DFT results

Task: estimate the r2SCAN-D4//ωB97X-D3(BJ) result for the gas-phase dissociative ionization e⁻ + Zn(EtCp) → Zn + EtCp⁺ + 2 e⁻ (remark: not checked against measurements; a ground state's spin is unsure).
Answer: thermochemical threshold at 0 K 8.42 eV

Task: estimate the B2GP-PLYP-D3(BJ)//ωB97X-D3(BJ) result for the gas-phase dissociative electron attachment e⁻ + AlCl(SMe) → Al(SMe)⁻ + Cl (remark: not checked against measurements).
Answer: thermochemical threshold at 0 K 3.02 eV

Q: What does r2SCAN-D4//ωB97X-D3(BJ) give for the gas-phase dissociative ionization e⁻ + InMe2(OAc) → InMe(OAc)⁺ + CH3 + 2 e⁻ (remark: not checked against measurements)?
A: The thermochemical threshold at 0 K is 9.06 eV.

Q: What does PBE0-D3(BJ)//ωB97X-D3(BJ) give for the gas-phase dissociative electron attachment e⁻ + SnMe3(CH2SiMe3) → SnMe3 + CH2SiMe3⁻ (remark: not checked against measurements)?
A: The thermochemical threshold at 0 K is 2.22 eV.

Task: estimate the r2SCAN-D4//ωB97X-D3(BJ) result for the dissociative (e,2e) ionization of gas-phase B(NH3) to NH3⁺ and neutral B (remark: not checked against measurements; the neutral has a lower form).
Answer: thermochemical threshold at 0 K 10.68 eV

Task: estimate the PBE0-D3(BJ)//ωB97X-D3(BJ) result for the gas-phase electron-impact dissociative ionization TaCl4(OAc) + e⁻ → OAc⁺ (rearranged) + TaCl4 + 2e⁻ (remark: not checked against measurements).
Answer: thermochemical threshold at 0 K 12.01 eV

Task: estimate the B2GP-PLYP-D3(BJ)//ωB97X-D3(BJ) result for the gas-phase dissociative electron attachment e⁻ + GeH2Et2 → GeHEt2⁻ + H (remark: not checked against measurements).
Answer: thermochemical threshold at 0 K 2.27 eV

Q: What does B2GP-PLYP-D3(BJ)//ωB97X-D3(BJ) give for the electron-induced dipolar dissociation of gaseous AlCl2(NH2) into Cl⁻ and AlCl(NH2)⁺ (remark: not checked against measurements)?
A: The thermochemical threshold at 0 K is 8.80 eV.

Q: What does CCSD(T)//ωB97X-D3(BJ) give for the gas-phase dissociative electron attachment e⁻ + SbMe2(iPr) → SbMe(iPr) + CH3⁻ (remark: not checked against measurements)?
A: The thermochemical threshold at 0 K is 2.47 eV.

Q: What does CCSD(T)//ωB97X-D3(BJ) give for dissociative electron capture by gaseous SiHFClI to give SiHFI + Cl⁻ (remark: not checked against measurements)?
A: The thermochemical threshold at 0 K is 1.22 eV.

Task: estimate the r2SCAN-D4//ωB97X-D3(BJ) result for e + NO3 → O + NO2+ + 2e (dissociative ionization, gas phase) (parent molecule: the neutral radical of the nitrato ligand) (remark: not checked against measurements).
Answer: thermochemical threshold at 0 K 12.12 eV

Task: estimate the r2SCAN-D4//ωB97X-D3(BJ) result for the gas-phase dissociative electron attachment e⁻ + Mg(NMe2) → Mg + NMe2⁻ (remark: not checked against measurements).
Answer: thermochemical threshold at 0 K 0.93 eV

Q: What does PBE0-D3(BJ)//ωB97X-D3(BJ) give for the gas-phase electron-impact dissociative ionization e + MnCl(CO)4 → MnCl(CO)3⁺ + CO + 2e (remark: not checked against measurements)?
A: The thermochemical threshold at 0 K is 8.24 eV.

Task: estimate the ωB97M-V//ωB97X-D3(BJ) result for the gas-phase dissociative ionization e⁻ + RhCl2(NH2) → RhCl(NH2) + Cl⁺ + 2 e⁻ (remark: not checked against measurements; a ground state's spin is unsure).
Answer: thermochemical threshold at 0 K 15.63 eV

Q: What does PBE0-D3(BJ)//ωB97X-D3(BJ) give for the gas-phase dissociative electron attachment e⁻ + InBr3(NHMe2) → InBr2(NHMe2) + Br⁻ (remark: not checked against measurements)?
A: The thermochemical threshold at 0 K is 0.22 eV.

Task: estimate the CCSD(T)//ωB97X-D3(BJ) result for the gas-phase ion-pair formation e⁻ + BH2(NMe3) → BH2⁻ + NMe3⁺ + e⁻ (remark: not checked against measurements; a ground state's spin is unsure).
Answer: thermochemical threshold at 0 K 9.28 eV

Task: estimate the PBE0-D3(BJ)//ωB97X-D3(BJ) result for the gas-phase dissociative ionization e⁻ + PH2(NMe2) → PH2 + NMe2⁺ + 2 e⁻ (remark: not checked against measurements; a ground state's spin is unsure; the ion is taken intact, though it has a lower isomer).
Answer: thermochemical threshold at 0 K 11.35 eV

Q: What does ωB97M-V//ωB97X-D3(BJ) give for the gas-phase dissociative ionization e⁻ + SiFBr2I → SiBr2I + F⁺ + 2 e⁻ (remark: not checked against measurements)?
A: The thermochemical threshold at 0 K is 23.77 eV.

Q: What does PBE0-D3(BJ)//ωB97X-D3(BJ) give for the gas-phase dissociative electron attachment e⁻ + GaH2(OEt) → GaH2⁻ + OEt (remark: not checked against measurements; a structure keeps a stray imaginary mode)?
A: The thermochemical threshold at 0 K is 2.66 eV.

Q: What does PBE0-D3(BJ)//ωB97X-D3(BJ) give for e + CoOI → O + CoI+ + 2e (dissociative ionization, gas phase) (remark: not checked against measurements; an electronic state is unsure)?
A: The thermochemical threshold at 0 K is 12.17 eV.

Task: estimate the ωB97M-V//ωB97X-D3(BJ) result for the gas-phase dissociative electron attachment e⁻ + InH(OiPr) → InH⁻ + OiPr (remark: not checked against measurements).
Answer: thermochemical threshold at 0 K 1.61 eV

Task: estimate the r2SCAN-D4//ωB97X-D3(BJ) result for the gas-phase ion-pair formation e⁻ + ZrMeF → ZrMe⁺ + F⁻ + e⁻ (remark: not checked against measurements; a ground state's spin is unsure).
Answer: thermochemical threshold at 0 K 9.67 eV

Task: estimate the B2GP-PLYP-D3(BJ)//ωB97X-D3(BJ) result for the process ReO(g) + e⁻ → Re⁺(g) + O(g) + 2e⁻ (remark: not checked against measurements; a ground state's spin is unsure; lacks the spin-orbit correction).
Answer: thermochemical threshold at 0 K 12.89 eV

Task: estimate the CCSD(T)//ωB97X-D3(BJ) result for dissociative electron capture by gaseous WH3 to give WH2 + H⁻ (remark: not checked against measurements).
Answer: thermochemical threshold at 0 K 2.15 eV